A Ga atom (bonded to 5 O at 1.89 to 2.10 Å) in amorphous oxide of Ga and Zn in the atomic ratio 1:1 (sample 4, generated by quenching, no defect introduced) was studied in HSE06 on r2SCAN geometries (remark: such values missed their lab check; a learned potential made the glass), where its nuclear quadrupole coupling constant C_Q of ⁷¹Ga equals -21.0 MHz. Within LAK on r2SCAN geometries, a Ga atom (bonded to 4 O; 3.88 Å from the defect) at an O vacancy with one H 3.7 Å away (charge -1; as H on metal; the missing O was bonded to 1 In and 2 Ga; the metals nearest to the vacant site are In at 1.5 Å, In at 2.0 Å, In at 2.4 Å, In at 3.3 Å and Ga at 3.3 Å) in amorphous oxide of In and Ga in the atomic ratio 1:1 (remark: such values missed their lab check; a learned potential made the glass; it may ionize in a larger cell; metals trap two of the electrons, and in HSE06 such forms are almost never as stable as charge +1) is found to have a nuclear quadrupole coupling constant C_Q of ⁷¹Ga of 26.0 MHz. Within r²SCAN, a Ga atom (bonded to 4 O at 1.84 to 1.88 Å) in amorphous oxide with a metal composition of In:Ga:Zn = 4:1:1 (sample 7, generated by quenching, no defect introduced) (remark: such values missed their lab check; a learned potential made the glass) is found to have a nuclear quadrupole coupling constant C_Q of ⁷¹Ga of 12.3 MHz and an EFG asymmetry parameter η of 0.76. A Ga atom (bonded to 5 O at 1.86 to 2.30 Å) in amorphous In-Ga-Zn oxide (In:Ga:Zn = 3:2:1) (defect-free, quenched sample 3) was studied in HSE06 on r2SCAN geometries (remark: such values missed their lab check; a learned potential made the glass), where its nuclear quadrupole coupling constant C_Q of ⁷¹Ga equals 12.6 MHz.